* zinc blende CdSe: GLLB-SC computed direct band gap 1.445 eV; vs lab value: band gap 1.7 eV (sphalerite, 300 K, direct)
* NiPdGe2(010) (Pmn2_1, No. 31), 11.2 Å thick film: MACE-MPA-0 (machine-learned potential) γ_surf 1.23 J m⁻²
* ordered MgGa0.5Al1.5O4 (C2/m, No. 12), neutral vacancy on the O sublattice (VO) (next to 2 Al, 1 Ga and 1 Mg), 28-atom simulation cell, with respect to the elemental phases: GGA-PBE energy of formation 5.89 eV
* rock salt BiSc(110), 14.7 Å thick film: GGA-PBEsol avg. NN distance r_NN 2.933 angstrom, vertical distance between the film's topmost and bottommost nuclei 13.11 angstrom, min. internuclear distance 2.851 angstrom